| formula | space group | system | functional | remark | result |
|---|---|---|---|---|---|
| gaseous Hnacnac | - | name: N,N'-dimethyl-2,4-pentanediimine (enamine) | ωB97X-D3(BJ) | - | shortest C–H bond length 1.091 Å; longest C-H bond 1.104 Å; r_min(C–C bond) 1.376 Å; length of the longest carbon–carbon bond 1.517 Å; shortest C–N bond length 1.295 Å; longest C-N bond 1.451 Å |
| α-quartz silicon dioxide | P3221, no. 154 | substitutional P impurity at the O site, overall spin moment 1 μB when the defect charge is +2, 2 μB when it is +1, metastable arrangement when it is +2 | r2SCAN meta-GGA | it has rearranged away from the named sites; the spin is unsure; a lower electronic state was found; such values missed their lab check | Franck–Condon relaxation energy in charge state +1 after a vertical transition from charge state +2 2.79 eV |
| Zr | P63/mmc | dissolved Ta | optB86b-vdW on r2SCAN geometries | the same calculation in r2SCAN missed its lab check on differences between solutes | equilibrium activation energy for diffusion by the vacancy mechanism, relative to its most stable site 2.94 eV |
| SiH(OH)2-NHSiH3 + H3PO4 reaction in water (Si–N bond breaking, silicon nitride cluster model) | - | microsolvated by 3 extra waters, 1 mol/L etchant, associative route | PBE0-D3(BJ)/SMD//B3LYP-D4 | this method missed its lab check; ωB97M-V's Si-N barriers are far below those from measured etch rates | Gibbs free energy of activation ΔG‡ at 25 °C for the greatest climb from the reactants or any previously reached minimum 38.0 kJ mol⁻¹; log10 of the per-bond transition state theory rate in s⁻¹ at 25 °C in 1 M etchant 6.1 |
| AlCl3 on GaN(0001) with 0.75 F per top Ga atom | - | coverage 0.95 per nm², reacted: split into AlCl2 (on F and Ga) and Cl (on Ga), 1 Al-Cl bond opened | r2SCAN+rVV10 | not checked against measurements; the slab has an unscreened polarization field; counts from the monomer, though the vapour can be largely dimers; other products may be lower | reactive adsorption energy relative to the gas-phase molecule (negative = exothermic) -3.83 eV |
| adsorbed Ru monomer on clean W2N(001) in the tetragonal β-Mo2N-type phase | - | - | RPBE | the same calculation in r2SCAN+rVV10 missed its lab check on metal adatoms; the adatom is metastable, as it's lower once it enters or rearranges the surface; the surface is metastable, as it has a lower form | ΔE_ads from the free atom (negative = exothermic) -5.115 eV |
| wurtzite GaN with B on 16.7% of the cation sites | - | (0001) film at -2% biaxial strain, one quasi-random Ga40B8N48 cell | r2SCAN+rVV10 | - | average Bader charge per Ga atom 1.66 e; average Bader charge per B atom 2.24 e; average Bader charge per N atom -1.76 e |
| gas-phase dissociation InMe(nPr) → In(nPr) + CH3 | - | - | PBE0-D3(BJ)//ωB97X-D3(BJ) | not checked against measurements | dissociation energy at 0 K 1.18 eV |